Computed values

cubic carbon (Fd-3m), substitutional Os atom (Os_C), charge +1, spin 1/2, about D2d symmetry, nucleus: C with 4 C at 1.53 to 1.54 Å, 5.05 Å from the atom with the most spin, mean of 4 alike by hybrid DFT (HSE06) => principal ¹³C hyperfine value (smallest in size) 1.81 MHz, principal ¹³C hyperfine value (middle in size) 1.89 MHz, principal ¹³C hyperfine value (largest in size) 3.04 MHz, core-polarization part of the isotropic ¹³C hyperfine coupling -0.24 MHz